Li4RuSbO6 [C2] by DFT (r2SCAN) -> number of electrons in occupied 2p states per O atom 5.1, occupied O 2p band centre relative to the VBM -4.54 eV
C<sub>16</sub>H<sub>30</sub>N<sub>2</sub>O<sub>4</sub> [C2] by r2SCAN+rVV10 shifted to the HSE06 gap -> long-wavelength limit of the optical refractive index n<sub>∞</sub> 1.57, high-frequency relative permittivity 2.45, refractive index at 589 nm 1.58, zero-frequency electronic birefringence Δn(0) 0.062, optical anisotropy Δn (589 nm) 0.066, V-number 65
LaAl<sub>3</sub>Si [I4mm] by DFT (r2SCAN) -> incompressibility 80 GPa
Zn<sub>2</sub>In<sub>3</sub>Ga<sub>4</sub> [C2/m] by DFT (r2SCAN) -> shear modulus of elasticity 7.3 GPa, elastic modulus (E) 21.0 GPa, Poisson's ratio ν 0.43, mass density 6.75 g cm⁻³, bulk modulus 50.4 GPa, universal anisotropy 7.4
HfAsSe [Immm] by DFT (r2SCAN) (remark: metallic, and in good metals electrons carry most of the heat) -> ratio of bulk modulus to shear modulus 1.44, P-wave velocity V<sub>P</sub> 4.70 km/s, transverse sound velocity 2.82 km/s, average acoustic velocity 3.12 km/s, Debye temperature 341 K, lower limit of lattice thermal conductivity 0.78 W m-1 K-1
TaRh<sub>3</sub>Ga<sub>2</sub> [P4/mmm] by DFT (r2SCAN) -> ΔH<sub>f</sub> -0.70 eV/atom
YbIrIn<sub>5</sub> [P4/mmm] by DFT (r2SCAN) (remark: metallic, and in good metals electrons carry most of the heat) -> ratio of bulk modulus to shear modulus 1.92, P-wave velocity V<sub>P</sub> 3.60 km/s, transverse sound velocity 2.00 km/s, average acoustic velocity 2.22 km/s, Debye temperature 233 K, lower limit of lattice thermal conductivity 0.52 W m-1 K-1
ZnBeS<sub>2</sub> [I-42d] by DFT (r2SCAN) -> incompressibility 88 GPa
RbSc(CO<sub>3</sub>)<sub>2</sub> [C2/c] by hybrid DFT (HSE06) -> calculated E<sub>g</sub> (direct) 6.00 eV, calculated electronic band gap E<sub>g</sub> with SOC included 5.70 eV
CuNiP2O7 [C2] by r2SCAN+U -> conduction-band effective mass 15.00 m₀
ScZr<sub>2</sub>NiAg<sub>2</sub>Al<sub>3</sub> [Amm2] by DFT (r2SCAN) -> absolute value of the nuclear quadrupole coupling constant of zirconium 18.2 MHz, maximum zirconium nuclear quadrupole resonance (NQR) frequency 5.29 MHz, electric field gradient V<sub>zz</sub> at Ni -2.31 ×10²¹ V/m², quadrupole asymmetry parameter for nickel 0.51, absolute value of the nuclear quadrupole coupling constant of nickel 9.03 MHz, maximum nickel nuclear quadrupole resonance (NQR) frequency 4.71 MHz
SrNi<sub>4</sub>B<sub>4</sub> [P4<sub>2</sub>/n] by DFT (r2SCAN) -> ε<sub>2</sub>^inter(3 eV) 9.9, ε<sub>2</sub>^inter(5 eV) 6.8
zinc monoselenide [R3m] by DFT (r2SCAN) -> energy above the convex hull 0.0 meV/atom, cohesive energy of the solid 2.85 eV/atom, mass density 5.27 g cm⁻³; vs observed: ZnSe (F-43m): cohesive energy = 2.58 eV per atom (bulk 3D crystal); ZnSe (cubic, F-43m): density = 5.26 g/cm³
Zn2NiWO6 [P21/c] by r2SCAN+U -> energy above the convex hull 87 meV/atom, mass density 7.62 g cm⁻³
InHCl [I4/mmm] by hybrid DFT (HSE06) -> calculated E<sub>g</sub> (direct) 3.53 eV, calculated electronic band gap E<sub>g</sub> with SOC included 3.45 eV
LiGaBr<sub>3</sub> [P2<sub>1</sub>/m] by r2SCAN+rVV10 -> VB1–VB2 splitting 0.00 eV
Ba<sub>5</sub>CmO<sub>6</sub> [C2/m] by DFT (r2SCAN) -> ΔH<sub>f</sub> -2.79 eV/atom
C<sub>22</sub>H<sub>32</sub>Cl<sub>2</sub>Cu<sub>2</sub>N<sub>6</sub>O<sub>10</sub> [P-1] by r2SCAN+rVV10 -> number of electrons in occupied 2p states per N atom 3.7, occupied N 2p band centre relative to the VBM -5.81 eV, number of electrons in occupied 1s states per H atom 0.6, occupied H 1s band centre relative to the VBM -6.21 eV, number of electrons in occupied 3d states per Cu atom 9.3, occupied Cu 3d band centre relative to the VBM -2.61 eV
YMg<sub>2</sub>Ag<sub>2</sub>Sn<sub>2</sub> [R-3m] by DFT (r2SCAN) -> resistivity–mean free path product along the worst axis 22.4 ×10⁻¹⁶ Ω m²
La<sub>4</sub>GeTe<sub>3</sub> [Cmmm] by r2SCAN+rVV10 -> shear modulus of elasticity 31.9 GPa, elastic modulus (E) 81.1 GPa, Poisson's ratio ν 0.27, mass density 6.33 g cm⁻³, bulk modulus 59.2 GPa, universal anisotropy 2.1
Zn4InGaO7 [P63/mmc] by DFT (r2SCAN) -> incompressibility 164 GPa
BaSrNp<sub>2</sub>O<sub>6</sub> [Cmmm] by r2SCAN+U -> energy above the convex hull 52 meV/atom, mass density 7.90 g cm⁻³
CaGe<sub>3</sub>S<sub>4</sub> [Cmcm] by DFT (r2SCAN) -> mean Bader atomic volume of calcium 13.4 Å^3, mean Bader atomic volume of germanium 18.6 Å^3, mean Bader atomic volume of sulfur 27.0 Å^3
layered perovskite Ca<sub>3</sub>Ti<sub>2</sub>O<sub>7</sub> by DFT (r2SCAN) -> shear modulus of elasticity 78.5 GPa, elastic modulus (E) 202 GPa, Poisson's ratio ν 0.28, mass density 3.81 g cm⁻³, bulk modulus 155 GPa, universal anisotropy 0.16; vs observed: density = 3.75 g/cm³ (annealed at 1200 C)